free pair of neutral hydrogen and palladium atoms, minimum-energy electronic state among those found by scalar-relativistic r2SCAN -> highest occupied orbital energy (0.05 Å apart) -4.78 eV, highest occupied orbital energy (0.07 Å apart) -4.76 eV, highest occupied orbital energy (0.1 Å apart) -4.76 eV, highest occupied orbital energy (0.125 Å apart) -4.79 eV, highest occupied orbital energy (0.15 Å apart) -4.82 eV, highest occupied orbital energy (0.2 Å apart) -4.84 eV
an isolated pair of neutral Se and W atoms, lowest electronic state found by scalar-relativistic r2SCAN -> highest occupied orbital energy (1.4 Å apart) -5.08 eV, highest occupied orbital energy (1.5 Å apart) -4.93 eV, highest occupied orbital energy (1.6 Å apart) -4.78 eV, highest occupied orbital energy (1.8 Å apart) -4.82 eV, highest occupied orbital energy (2 Å apart) -5.06 eV, highest occupied orbital energy (2.2 Å apart) -4.29 eV
an isolated pair of neutral Be and Sr atoms, lowest electronic state found by scalar-relativistic r2SCAN -> highest occupied orbital energy (0.8 Å apart) -3.99 eV, highest occupied orbital energy (0.9 Å apart) -3.95 eV, highest occupied orbital energy (1 Å apart) -3.84 eV, highest occupied orbital energy (1.1 Å apart) -3.72 eV, highest occupied orbital energy (1.2 Å apart) -3.63 eV, highest occupied orbital energy (1.3 Å apart) -3.59 eV
free pair of neutral cadmium and thallium atoms, minimum-energy electronic state among those found by scalar-relativistic r2SCAN -> highest occupied orbital energy (1.5 Å apart) -4.79 eV, highest occupied orbital energy (1.6 Å apart) -4.48 eV, highest occupied orbital energy (1.8 Å apart) -4.12 eV, highest occupied orbital energy (2 Å apart) -3.88 eV, highest occupied orbital energy (2.2 Å apart) -3.68 eV, highest occupied orbital energy (2.4 Å apart) -3.51 eV